First-principles data

formula; case; method; remark; result
unsupported 8-cation-layer ZrO2 (100) slab cleaved from the tetragonal P42/nmc phase; indexed on a 3.6 × 3.6 × 5.2 Å cell, with 1 HF taken up on each face per 37 Å² cell; one-shot HSE06 on r2SCAN+rVV10 orbitals and geometries; "not checked against measurements; rough, as the bare film leaves this phase"; energy change from the bare film (per HF taken up, negative if favorable) -1.808 eV
unsupported 12-cation-layer (011) slab cleaved from ferroelectric o-Hf0.5Zr0.5O2 (Pca21); polar axis c, Hf and Zr in alternate planes, with 1 × (OH⁻ added on the positive face and H⁺ added on the negative face) per 37 Å² cell; r2SCAN on r2SCAN+rVV10 geometries; "not checked against measurements; rough, as the bare film leaves this phase"; energy change from the bare film (per pair of charges put on the faces, taking up H2O, negative if favorable) -1.535 eV
unsupported 8-cation-layer (101) slab cleaved from ferroelectric o-HfO2 (Pca21); polar axis c, in-plane lattice relaxed, with areas as cut, with 1 × (OH⁻ added on the positive face and H⁺ added on the negative face) per 36 Å² cell; PBEsol on r2SCAN+rVV10 geometries; "not checked against measurements; rough, as the bare film leaves this phase"; energy change from the bare film (per pair of charges put on the faces, taking up H2O, negative if favorable) 0.139 eV